crystal & space group & system & functional & result & expt. \\
\hline
ZnGeTeO$_6$ & P312, trigonal & - & DFT-PBE & electron mass in the lightest direction 0.239 mₑ; electron mass in the heaviest direction 0.275 mₑ; density-of-states mass of the electrons 0.244 mₑ; electrons' distance to the next band at their edge 3.73 eV; hole mass in the lightest direction 1.572 mₑ; hole mass in the heaviest direction 16.456 mₑ & - \\
Rb$_4$BaCaAg$_2$ & P3m1, trigonal & - & r2SCAN+rVV10 & magnetic moment 0.00 μB/atom & - \\
ZnP$_2$ & I4$_1$22, tetragonal & - & r2SCAN+rVV10 & density 3.84 g/cm³; energy above competing phases 90 meV/atom; cohesive energy 3.15 eV/atom & ZnP2 (β, monoclinic, P21/c): density 3.55 g/cm³ \\
Ca$_3$CTe & Pm$\bar{3}$m, cubic & - & r2SCAN+rVV10 & magnetic moment 0.00 μB/atom & - \\
RbCuPdTe$_5$ & P2$_1$/m, monoclinic & temperature: 300, bands: hse06, carriers: electrons, doping: 19 & derived from HSE06 and from r2SCAN's bands fitted to HSE06's (with spin-orbit coupling) & calculated band gap with spin-orbit coupling 1.28 eV & - \\
Hg$_2$InNbS$_2$ & P$\bar{6}$m2, hexagonal & - & r2SCAN+rVV10 & magnetic moment 0.00 μB/atom & - \\
Rb2LiAlCl6 & Fm-3m & - & r2SCAN+rVV10 & formation energy -2.15 eV/atom & - \\
ordered Rb$_{0.25}$Li$_{0.75}$F & P$\bar{6}$2c & - & DFT-r2SCAN & quadrupole resonance frequency of ⁷Li 0.216 MHz; quadrupole coupling of ⁷Li 0.432 MHz & - \\